Computed values

| compound | space group | system | theory | remark | result |
|---|---|---|---|---|---|
| PdCu2Al | F-43m | (110) surface, 8.3 Å film | DFT (LDA) | - | workfunction 5.06 eV |
| Ag3CuPt6Ti2 | Cm | - | EAM (force field) | doubtful: it relaxed to a cell whose proportions differ from the given one's by over 8% | polycrystalline transverse sound velocity 1.895 km/s; Debye temperature (elastic) 257.1 K |
| Ge3SeTe2 | P3m1 | - | PET-MAD-S 1.6 (machine-learned potential) | - | heat of formation -0.07 eV per atom |
| Au4In3SbSn2 | P3m1 | neutral vacant In site (site 1 of 3), 30-atom host supercell, chemical potentials taken from the elemental phases | PET-OMAD-S (machine-learned potential) | - | defect formation energy 0.90 eV |
| A15 Mo3Sn | Pm-3n | As substitutional on Sn, doped with 25% arsenic | BEEF-vdW | - | density of states within about 0.4 eV of the Fermi energy 0.587 states/eV per atom |
| CdMgS3Zn | P63mc | - | EV93 | - | conduction-band effective mass 0.23 m_0 |
| beta-molybdenum digermanide(100) surface | I4/mmm | 4.9 Å slab | DFT-HSE06 | - | workfunction 4.80 eV |
| AlB2-type zirconium diboride | - | S substitutional on B, 1 of 16 replaced | mBEEF | - | substitutional energy 4.30 eV |
| O6Si2Zr(001) surface | C2/c | 10.2 Å slab | DFT-HSE06 | - | theoretical bandgap 5.43 eV |
| ordered In0.125Ga0.75Al0.125N | F-43m | neutral vacant N site (next to 3 Ga and 1 In), 32-atom host supercell, chemical potentials taken from the elemental phases | DFT-HSE06 | doubtful: it includes the strain energy of another functional's geometry | defect formation energy 2.86 eV |
| Hf4PtPd | P4/mmm | - | DFT-r2SCAN | - | heat of formation -0.66 eV per atom |
| Ga4LaTi2(100) surface | I4/mmm | 10.3 Å slab | HISS | - | workfunction 4.41 eV |
| Nb5Se4 | I4/m | - | OFR2 | - | density of states within about 0.4 eV of the Fermi energy 0.552 states/eV per atom |
| Yb2MnSe4 | I41/amd | Cr substituting for Mn, 1 in 4 | DFT-HSE06 | 4f moments left out | net spin magnetisation per cell 19 Bohr magnetons; maximum site-projected spin moment 4.443 Bohr magnetons |
| Br4KOOs | C2/m | - | r2SCAN+D3(BJ) | - | heat of formation -1.09 eV per atom |
| S2SnTe2W | Cm | - | DFT-HSE06 | - | density of states within about 0.4 eV of the Fermi energy 0.271 states/eV per atom |
| CaMgP2Se6 | R3 | two-dimensional crystal, N = 2 layers | r2SCAN+D3(BJ) | - | valence band maximum below the vacuum level 6.49 eV |
| H-phase AlNTi2 | - | Bi substitutional on Ti, 1 of 16 replaced | DFT-HSE06 | - | substitutional energy 5.59 eV |
| alpha-strontium metasilicate | C2/c | Na substitutional on Sr (site 2 of 2), 1 of 6 replaced | DFT-r2SCAN | - | unit-cell parameter a 12.36 angstrom; unit-cell edge length b 7.175 angstrom; lattice parameter c 10.85 angstrom; average nearest-neighbor distance at the 8-coordinate dopant site 2.710 angstrom; atomic volume change ΔΩ/Ω_0 0.118 % |
| Ni8Ga2Sb | - | (001) film, about 11 Å thick (on the ordered crystal's own axes), with Co for the outermost Ni | DFT-HSE06 | - | total magnetic moment per atom 0.46 μB/atom |
| AlCoTi2 | I4/mmm | - | DFT-r2SCAN | - | unit-cell parameter a 4.113 angstrom; lattice parameter c 13.77 angstrom |
| ordered Ta0.5Nb0.5C | P-1 | neutral vacant C site (site 1 of 5), 32-atom host supercell, chemical potentials taken from the elemental phases | DFT-r2SCAN | - | defect formation energy 0.61 eV |
| CoGe2Ho(001) surface | Cmcm | 4.1 Å slab | PET-OMat-S (machine-learned potential) | - | specific surface energy 1.04 J/m2 |
| FeGaPt3(100) surface | C2/c | 4.4 Å slab | DFT-HSE06 | - | theoretical bandgap 0.00 eV |